| compound | space group | system | theory | remark | result |
|---|---|---|---|---|---|
| gallium zinc oxide (amorphous, 5 Ga per 1 Zn) | - | O atom (bonded to 2 Ga and 1 Zn; 3.64 Å from the defect) at an O vacancy (charge +2; the missing O was bonded to 3 Ga; nearest metals Ga at 1.6 Å, Ga at 2.2 Å, Ga at 2.6 Å, Ga at 3.3 Å and Ga at 3.4 Å) | r2SCAN meta-GGA | not checked against measurements; a learned potential made the glass; includes a lasting rearrangement of the glass; without the cell's charged background, about 0.2 eV higher per unit of positive charge; with the core hole its sign may differ | initial-state O 1s binding energy relative to the average for oxygen in the defect-free film 0.12 eV; initial-state O 1s core-level binding energy shift relative to the same atom in the defect-free structure 0.08 eV |
| 3C-SiC | F-43m | Sn migration by the vacancy mechanism, path: the lowest for long-range travel, on Si's site, paired with a vacancy of Si, charge +1 | HSE06 hybrid DFT | not checked against measurements | lowest eigenvalue of the saddle-point elastic dipole tensor relative to the orientation-averaged ground state (positive for lattice expansion) 5.9 eV; middle eigenvalue of ΔP = P_saddle − ⟨P_ground state⟩, with ⟨ ⟩ the average over orientations (positive for lattice expansion) 14.8 eV; highest principal value of the activation elastic dipole tensor (saddle point minus orientation-averaged ground state, positive for expansion) 35.9 eV |